SnSeTe in P63mc by r²SCAN+rVV10 -> volume 27.9 Å³ per atom
rhombohedral Bi2Te2Se in #160, uniaxial [1-100] strain of +0.8% by PET-OMat-S+D3(BJ) (machine-learned potential) -> volume 32.1 Å³ per atom
orthorhombic TiCuAl4 in #38, (001) in-plane biaxial strain of +0.5% by CHGNet 0.3.0 (machine-learned potential) -> volume 15.1 Å³ per atom
tetragonal ordered PbZr0.5Ti0.5O3 in #107 by PET-OMAD-S (machine-learned potential) (remark: doubtful: it relaxed to a cell whose proportions differ from the given one's by over 8%) -> volume 13.3 Å³ per atom